Simulation summary

- zinc blende gallium(III) arsenide (space group F-43m), H in an interstitial position, charge 0, spin 1/2, about C3v symmetry, nucleus: As with 4 Ga at 2.43 to 2.45 Å, 4.58 Å from the atom with the most spin, mean of 3 alike: PBEsol on HSE06 geometries (remark: this charge is never the stable one; the isotropic part lacks core polarization; in a test radical the isotropic part was over 25% off the all-electron value) Fermi contact hyperfine constant of ⁷⁵As 41.4 MHz, ⁷⁵As anisotropic HFCC (A∥ − A_iso)/2 6.67 MHz